crystal; space group; case; functional; remark; result; observed
Ge2As2Te5; P-3m1, no. 164; -; vdW-DF3-opt2; -; computed minimum direct band gap 0.35 eV; -
Ti5AgLi12Si6O29; Cm, no. 8; -; r2SCAN; -; "crystallographic density Dx 3.20 g/cm³; decomposition energy (negative if stable) 37 meV per atom; cohesive energy 5.72 eV atom⁻¹"; -
Mo2Ru2Sc2CdCaBa8O24; Pmm2, no. 25; -; r²SCAN+U+rVV10; -; mean atomic volume 13.9 Å3/atom; -
FeZn3O4; C222, no. 21; -; r²SCAN+U; -; mean atomic volume 11.9 Å3/atom; -
Fe4Mo4GeSi3; Pmn2_1, no. 31; -; PBEsol; -; ΔHf -0.38 eV atom⁻¹; -
Fe4NiPd3; I4/mmm; -; r2SCAN; -; mean atomic volume 13.1 Å3/atom; -
Zr7N; P6_3/m, no. 176; NM calculation; r2SCAN; -; ΔHf -0.51 eV atom⁻¹; -
Na2Mg6(CO3)7; P-3c1; -; HSE06; the crystal is unstable; energy cost of CO2 loss 1.02 eV per molecule; -
Mn2SiO4; Fddd, no. 70; gap: HSE06, wavelength: 589, thickness: 500; r²SCAN with independent particles and HSE06's gap, at 589 nm; -; "refractive index at 589 nm (for photon energies below the direct gap) 1.88; Δn at 589 nm (for hν < direct Eg) 0.029"; -
CuSiS; P-3m1; no spin; r2SCAN; -; "crystallographic density Dx 3.84 g/cm³; cohesive energy 4.08 eV atom⁻¹; DOS at the Fermi level 0.056 per eV per atom"; -
BeV12Nb4B9; P4/mcc, no. 124; (001) surface; r2SCAN; -; E_vac − EF 4.73 eV; -
Hg2Te; P6/mmm, no. 191; -; r²SCAN+rVV10; -; "crystallographic density Dx 10.15 g/cm³; decomposition energy (negative if stable) 252 meV per atom; cohesive energy 1.19 eV atom⁻¹; DOS at the Fermi level 0.74 per eV per atom"; -
Sr3Al2S6; Pbam; -; r2SCAN; -; net magnetic moment μ 0.00 Bohr magnetons per atom; -
FeTiO3F; Pc; -; r²SCAN+U; -; "crystallographic density Dx 4.46 g/cm³; decomposition energy (negative if stable) 22 meV per atom"; FeTiO3F (rutile, P42/mnm): density = 4.39 g/cm³ (X-ray density, X-ray cell)
AlGeSe; P6_3mc, no. 186; -; the RPA on a reaction (on r²SCAN's orbitals); -; reaction energy ΔEr for liberating Se(s) at the RPA level 1.95 eV per Se atom; -
MnTaLu2C3; Cm, no. 8; -; r2SCAN; -; "G 107 GPa; Young's modulus E 252 GPa"; -
Ta3Na6Cl13; Fm-3m, no. 225; -; r2SCAN; -; mean atomic volume 26.7 Å3/atom; -
In3Ir12TaB2; Pn-3m, no. 224; -; r2SCAN; -; "G 133 GPa; Young's modulus E 344 GPa"; -
FeMn2S3; P4/nmm, no. 129; -; PBEsol; -; mean atomic volume 15.4 Å3/atom; -
NiY2SrO5; Pnma, no. 62; -; r²SCAN+U; -; "maximum local magnetic moment 1.60 Bohr magnetons; μ0M 0.00 T; E(lowest non-FM order) − E(FM) -2 meV per magnetic atom"; -
Al7Co2Fe5; P4/mmm, no. 123; -; r²SCAN+DMFT at 600 K with a fixed double counting, paramagnetic; -; "DMFT-calculated electronic gap of the paramagnet 0.0 eV; largest DMFT instantaneous local moment m_inst along the spin quantisation axis 1.86 Bohr magnetons; maximum persistent local moment μ_loc (one Cartesian component, paramagnetic DMFT) 1.07 Bohr magnetons"; -
TeS2; P21212; -; HSE06; -; computed band gap Eg 1.75 eV; -
Pd2IrMn2; Cmmm, no. 65; (010) surface; r2SCAN; -; E_vac − EF 4.80 eV; -
V2O3; C2/c, no. 15; gap: own, wavelength: 589, thickness: 500; r²SCAN+U with independent particles and r²SCAN+U's gap; -; "variation of the optical absorption onset with polarisation 0.27 eV; α(589 nm) 13.30 per μm; theoretical maximum solar cell efficiency for a film 500 nm thick 23.1 %; ion-clamped dielectric constant within the independent-particle approximation (IPA) 7.65"; -
Mn2Sr4NCl9; I-42m, no. 121; -; r²SCAN+U+rVV10; -; "maximum local magnetic moment 3.75 Bohr magnetons; μ0M 0.00 T; E(lowest non-FM order) − E(FM) -266 meV per magnetic atom"; -
Na2VI4; I41/amd; -; r²SCAN+U+rVV10; -; ΔHf -1.11 eV atom⁻¹; -
ZnO; P6_3/mmc, no. 194; -; HSE06; -; computed band gap Eg 2.48 eV; ZnO (P63mc): band gap = 3.2 eV (bulk)
CrGa2O5; Cc, no. 9; -; r²SCAN+U; -; "crystallographic density Dx 5.77 g/cm³; decomposition energy (negative if stable) 54 meV per atom; DOS at the Fermi level 0.05 per eV per atom"; -
RuGaO4; P-42_1m, no. 113; -; HSE06; -; mean AM spin splitting at the HSE06 level 0.059 eV; -
NbCaNaSiO6; R3, no. 146; -; HSE06; -; computed band gap Eg 4.46 eV; -
V2CrO5; Cc, no. 9; -; HSE06; -; "maximum local magnetic moment 2.41 Bohr magnetons; μ0M 0.00 T; E(lowest non-FM order) − E(FM) -7 meV per magnetic atom"; -
GaRuMn2; F-43m, no. 216; -; r2SCAN; -; mean atomic volume 13.9 Å3/atom; -